r2SCAN-D4/SMD//B3LYP-D4 gives Y–O bond cleavage by H$_3$PO$_4$ in the yttrium silicate cluster model Y(OH)$_2$(H$_2$O)-OSi(OH)$_3$ in aqueous solution (3 additional explicit H₂O, etchant at 1 mol L⁻¹, path starting with binding of the new group at the metal center) (remark: this method missed its lab check; in ωB97M-V/SMD it lies below a neighboring minimum, so is no barrier from that side; includes the metal's uptake of water; the metal may hold too few waters; forms with a further bridge, which can be much lower, were left out) a Gibbs energy of the third transition state relative to the separated reactants (Y-O breaks, 25 °C) of -108.9 kJ/mol.

optB88-vdW//rev-vdW-DF2 predicts that the surface step Ir(CH$_2$CHCH$_2$)$_2$* + O* → Ir(CH$_2$CHCH$_2$)* + CH$_2$CH(CH$_2$)O* on the (211) face of iridium (remark: the same calculation in rev-vdW-DF2 missed its lab check; only an estimate, as no saddle converged) has an activation barrier from the separately adsorbed reactants of 2.49 eV.

B2GP-PLYP-D3(BJ)//ωB97X-D3(BJ) gives the gas-phase ion-pair formation e⁻ + HfCl4(NCMe) → HfCl3(NCMe)⁺ + Cl⁻ + e⁻ (NCMe: acetonitrile) (remark: not checked against measurements) a thermochemical threshold energy at 0 K of 7.07 eV.

r²SCAN gives monoclinic HfO2 (P21/c) (fourfold O site) a distance from O to Hf (the 4th nearest Hf) of 2.24 Å, a stretching force constant between O and Hf (the 4th nearest Hf) of 1.1 eV/Å², a distance from O to O (the nearest O) of 2.52 Å, a stretching force constant between O and O (the nearest O) of 4.9 eV/Å², a distance from O to O (the 2nd nearest O) of 2.56 Å and a stretching force constant between O and O (the 2nd nearest O) of 4.4 eV/Å².

r2SCAN on rescaled RPBE geometries predicts that Cl at a vacancy trap site in nickel (Fm$\bar{3}$m, no. 225) (FM order, 12 Ni around Cl, vacancy creation included, Cl from HCl decomposition with H$_2$ evolution) (remark: not checked against measurements; this functional tends to overestimate metals' moments) has a solution energy (without zero-point energy) of 3.37 eV and a solution energy (with zero-point energy from RPBE) of 3.34 eV.

HSE gives L12 NbRh$_3$ (structure optimized with r2SCAN) a ballistic conductance per area (across the (001) plane) of 0.714 ×10¹⁵ S/m², a ballistic conductance per area (across the (110) plane) of 0.692 ×10¹⁵ S/m² and a ballistic conductance per area (across the (111) plane) of 0.697 ×10¹⁵ S/m².

GGA-PBEsol gives Hf$_{0.5}$Zr$_{0.5}$O$_2$ (polar orthorhombic Pca2₁) doped with Dy on 12.5% of the cation sublattice and charge-balanced by vacancies on 3.12% of O sites (relaxed lattice parameters and positions (zero stress), one Hf$_{14}$Zr$_{14}$Dy$_4$O$_{62}$ SQS, no configurational averaging) (remark: not checked against measurements) a lattice constant a of 5.250 Å, a lattice constant b of 5.075 Å and a lattice constant c of 5.121 Å.

HISS predicts that an O vacancy with added H and F near the interface of amorphous HfO2 on amorphous InGa3Zn2O8 (0.7 Å into the amorphous InGa3Zn2O8 from interface 1) (remark: one site in one model; shallow levels aren't counted; the passivant doesn't stay bonded at the defect) has a stable charge with the Fermi level at the VBM of amorphous InGa3Zn2O8 of 2 e and a stable charge with the Fermi level at the CBM of amorphous InGa3Zn2O8 of 0.00 e.

LAK ΔSCF on r2SCAN geometries predicts that an In atom (neighbours O at 2.15, 2.18, 2.18, 2.18 and 2.31 Å; H at 1.89 Å; nearest metal Ga at 3.02 Å; 1.89 Å from the defect) at interstitial H (charge -1; as H on metal; nearest metals In at 1.9 Å, In at 1.9 Å, Zn at 3.0 Å, Ga at 3.3 Å and In at 3.4 Å) in amorphous InGaZnO_x (In/Ga/Zn molar ratio 2/2/1) (remark: not checked against measurements; a learned potential made the glass; usually not the lowest form at this charge; without the cell's charged background, about 0.2 eV higher per unit of positive charge) has a core-level In 3d binding-energy shift (relative to its element's mean in the defect-free film) of -0.07 eV.

ωB97M-V//r2SCAN+rVV10 predicts that AsH$_3$ on freestanding 1L-MoS$_2$ (adsorbed without dissociation, 0.72/nm²) (remark: not checked against measurements) has an adsorption energy (negative if bound) of -0.23 eV.

rev-vdW-DF2 on r2SCAN+rVV10 geometries predicts that lone chromium atom on a free-standing one-layer 1H-MoTe$_2$ membrane with one vacant Te column (two Te atoms missing) (remark: not checked against measurements; assumes that the spin changes freely; leaving the opening costs more) has a barrier to pass through the sheet from where it lands of 0.62 eV.

transition-state theory with Eckart tunneling on ωB97M-V//ωB97X-D3(BJ) gives the gas-phase reaction WCl5 + Si(OCH3)(OSiH3)3 → W(CH3O)Cl4 + SiCl(OSiH3)3 (second reactant: a molecular model of a methoxy group; surface modeled: silica) (remark: not checked against measurements; strong spin-orbit coupling is left out) a log10 of the rate constant in cm³ molecule⁻¹ s⁻¹ (100 °C, high-pressure limit) of -20.7, a log10 of the rate constant in cm³ molecule⁻¹ s⁻¹ (200 °C, high-pressure limit) of -20.0, a log10 of the rate constant in cm³ molecule⁻¹ s⁻¹ (300 °C, high-pressure limit) of -19.5 and a log10 of the rate constant in cm³ molecule⁻¹ s⁻¹ (400 °C, high-pressure limit) of -19.1.

HSE gives a vacancy of C in 4H-SiC (P63mc) (on the quasi-cubic site of C, net spin 1 μB at charge -1 and 0 μB at charge -2) (remark: one charge is never the lowest (negative U); this level is far from its measurements) a mass-weighted displacement ΔQ between the charge states (-1/-2) of 2.57 amu^½ Å and a largest displacement of an atom between the charge states (-1/-2) of 0.37 Å.

r2SCAN+rVV10//rev-vdW-DF2 gives Si-terminated IrSi(011) with adsorbed cyclo[C(CH$_2$CH$_3$)(SiH)CHCHCHCH] (axes b < a < c) (remark: the same calculation in rev-vdW-DF2 missed its lab check) a formation energy (against CH4(g), SiH4(g) and H2(g)) of 5.22 eV.

PBE0-D3(BJ) gives the gas-phase reaction Ca(acac)2 → Ca(acac) + acac (acac: acetylacetonato) (remark: not checked against measurements) a bond dissociation enthalpy at 298 K of 503.1 kJ/mol and a reaction entropy at 298 K and 1 bar of 202 J/(mol K).

r2SCAN+rVV10 gives the etch step (*O)3Si(CH3) + HCl(g) → (*O)3SiCl + CH4(g) (HCl replacing CH3) on α-cristobalite SiO2(101) with 4.9 Si-CH3 per nm² (in-plane cell area of 1.63 nm²) a highest occupied level of the slab (before the step, relative to vacuum) of -7.32 eV, a lowest unoccupied level of the slab (before the step, relative to vacuum) of -0.65 eV and a change in the cell's outward dipole (at the transition state, from the surface before the step) of -0.36 e Å.

B2GP-PLYP-D3(BJ)//ωB97X-D3(BJ) predicts that the dissociative attachment process e + CFCl$_2$ → F⁻ + CCl$_2$ in the gas phase (remark: not checked against measurements) has a thermochemical threshold energy at 0 K of 0.83 eV.

r²SCAN gives a freestanding (111) thin film (t = 2.36 nm) of scandium trialuminide (Pm$\bar{3}$m, no. 221) (10 ML thick) a density of states at the Fermi level of 0.357 states/(eV atom).

LAK on r2SCAN geometries predicts that an In atom (bonded to 5 O at 2.06 to 2.17 Å) in In$_2$O$_3$ with an amorphous structure (pristine structure from quench run 1) (remark: such values missed their lab check, which had only other elements; a learned potential made the glass; the sign means little, as η is near 1) has a quadrupole coupling C_Q of ¹¹⁵In of 121 MHz.

ωB97M-V/SMD//B3LYP-D4 with no outer waters predicts that the aqueous conversion of [Ni(C6H6NO6)(H2O)2]⁻ (octahedral, triplet, ligand bound by 1 amine N and 3 carboxyl O) to [Ni(C6H6NO6)(H2O)3]⁻ (octahedral, triplet, ligand bound by 1 amine N and 2 carboxyl O) (balanced by liquid water; ligand, in any protonation state: nitrilotriacetate) (remark: not checked against measurements) has a standard Gibbs energy change at 25 °C of 26.3 kJ/mol.

ωB97M-V//ωB97X-D3(BJ) predicts that gaseous CH3CH2OCO (remark: not checked against measurements) has an adiabatic electron affinity of 1.36 eV.

GGA-PBEsol gives the $\mathrm{Ta_{Al}}$ defect in copper dialuminide (I4/mcm, no. 140) (remark: not checked against measurements) a formation energy relative to that of Ta's most stable site (extreme Cu-rich limit, where a native defect costs no energy) of 0.00 eV, a formation energy relative to that of Ta's most stable site (extreme Al-rich limit, where a native defect costs no energy) of 0.00 eV and a formation energy relative to that of Ta's most stable site (chemical potentials midway between their two extremes) of 0.00 eV.

ωB97M-V//ωB97X-D3(BJ) predicts that the dissociative attachment process e + SiFClBr → F⁻ + SiClBr in the gas phase (remark: not checked against measurements) has a thermochemical threshold energy at 0 K of 1.15 eV.

HSE gives a near-interface hydrogen interstitial in Al$_2$O$_3$/4H-SiC(0001) (4.8 Å into the 4H-SiC from interface 2, the C face, (000-1), of 4H-SiC against Al2O3, bonded to 1 C + 1 Si at charge +1, bonded to 3 Si at charge -1) (remark: one site in one model; this method missed its lab check) an isotropic H-1 hyperfine coupling of the atom with the most spin (charge state 0) of 1036.8 MHz.

PBE0-D3(BJ)//ωB97X-D3(BJ) gives the gas-phase dissociative ionization e⁻ + BF3(NHMe2) → BF3 + HNMe2⁺ + 2 e⁻ (remark: not checked against measurements) a thermochemical threshold energy at 0 K of 9.22 eV.

B3LYP-D4/C-PCM predicts that the first transition state in the aqueous cleavage of the Al-N bond of [Al(OH)3-NH2]⁻ (a cluster model of AlN in an alkali) by HF with H3O⁺ (3 further explicit waters, etchant at 1 mol/L, its parts already together, a path on which the metal first binds the new group; at this point: Al-F forms and 3 H transfers) has a Al-N distance (bond to the leaving group) of 1.977 Å, a magnitude of the imaginary frequency of 81 cm-1, a Al-F distance (forming bond) of 2.512 Å and an angle between the forming bond and the bond to the leaving group of 174 degrees.

r2SCAN on r2SCAN+rVV10 geometries predicts that a surface O atom (bonded to H and Al, and to Ta of the adsorbate; 0.6 Å below the adsorbate-free surface's top heavy atom) beside reacted Ta(NMe2)5 (turned into C10H31N5Ta (with H from the slab, on O)) on non-crystalline Al$_2$O$_3$ carrying 7.2 OH per nm² of surface (coverage = 0.45/nm2) (remark: one small patch, and a learned potential made the glass; the surface is metastable, as it has a lower form; other products may be lower) has a Bader charge of O (ground state) of -1.40 e and a Bader charge of O (with the core hole, counting its charge) of -1.05 e.

scalar-relativistic r2SCAN gives a pair of neutral He and Ag atoms in vacuum (lowest electronic state found, interaction energy divided by the bare nuclear Coulomb repulsion) (remark: not checked against measurements) a screening function (0.3 Å apart) of 0.184, a screening function (0.35 Å apart) of 0.148, a screening function (0.4 Å apart) of 0.119, a screening function (0.45 Å apart) of 0.0958, a screening function (0.5 Å apart) of 0.0777 and a screening function (0.6 Å apart) of 0.0525.

rev-vdW-DF2 predicts that CH$_3$CH$_2$CH$_2$* dissociation to CH$_3$CH$_2$CH* + H* on Ni-terminated δ-Ni$_2$Si(100) (cell axes ordered b < a < c) has a C-H distance in the transition state (breaking bond) of 1.97 Å, a magnitude of the transition state's imaginary frequency (rigid slab) of 359 cm-1, a net Bader charge on the adsorbate in the transition state of -0.77 e and a zero-point correction to the forward barrier of -0.14 eV.

r2SCAN+rVV10 gives La- and W-codoped o-HfO$_2$ (Pca2₁), La at 12.5% and W at 6.25% of the cation sublattice (σ = 0, Hf$_{26}$La$_4$W$_2$O$_{64}$ SQS (one configuration), monodomain, direction 1 = longest axis, direction 3 = +P defined from the fluorite structure) (remark: not checked against measurements) a piezoelectric constant d33 of -3.6 pm/V, a piezoelectric constant d31 of -6.7 pm/V, a piezoelectric constant d32 of -0.1 pm/V, a piezoelectric constant d15 of -4.0 pm/V, a piezoelectric constant d24 of 6.4 pm/V and a piezoelectric constant d33,f of a clamped film (along c) of -5.42 pm/V.

r2SCAN+rVV10 gives the reaction Ru(tmm)(CO)3 → Ru(tmm)(CO)2* + CO (Ru(tmm)(CO)3 = tricarbonyl(trimethylenemethane)ruthenium) at a full inhibitor layer of acetic acid (bound by AcOH + OH* → C2H3O2* + H2O; 3.9 per nm²) on amorphous Ta2O5 with 4.7 OH per nm² (1.27 nm² cell) (remark: not checked against measurements; one patch of a glass that a learned potential made; the reference layer relaxed to a lower form; the separated products may be too high; the slab has a lower form) a reaction energy (from the separated reactants to the separated products) of 0.62 eV.

scalar-relativistic Hartree-Fock predicts that a pair of neutral He and Rb atoms in vacuum (zero of energy at infinitely separated atoms, lowest electronic state obtained) (remark: not checked against measurements) has an interaction energy (0.7 Å apart) of 78.03 eV, an interaction energy (0.8 Å apart) of 52.25 eV, an interaction energy (0.9 Å apart) of 36.71 eV, an interaction energy (1 Å apart) of 26.55 eV, an interaction energy (1.1 Å apart) of 19.41 eV and an interaction energy (1.2 Å apart) of 14.16 eV.